* Li2BaSnS4 (space group I-42m): r2SCAN+rVV10 electron effective mass 0.63 m_e
* NaCrTe2 (space group P-3m1): r2SCAN+rVV10 electron effective mass 0.91 m_e
* BeGeN2 (space group P-4m2): r2SCAN electron effective mass 0.41 m_e
* Li3AgS2 (space group Ibam): r2SCAN electron effective mass 0.45 m_e
* CuAlCl4 (space group P-42c): r2SCAN+rVV10 electron effective mass 0.41 m_e
* Zr2N2S (space group P-3m1): r2SCAN electron effective mass 0.43 m_e
* ordered Hf0.5Zr0.5NI (space group Pmm2): r2SCAN+D4 electron effective mass 0.47 m_e
* HgIn2Se4 (space group I-4): r2SCAN electron effective mass 0.14 m_e
* Sn4Se3I2 (space group P-3m1): r2SCAN+rVV10 electron effective mass 0.37 m_e
* half-Heusler YPdBi (space group F-43m): r2SCAN+rVV10 electron effective mass 0.50 m_e
* SrSiN2 (space group P21/c): r2SCAN electron effective mass 0.46 m_e
* Rb3AgSn4 (space group Pmmn): r2SCAN+rVV10 electron effective mass 0.46 m_e